Calculated properties

According to PBEsol, K2Ag2SeTe (P4mm) (remark: doubtful) has an orientationally averaged effective hole mass (harmonic average) of 0.280 m₀.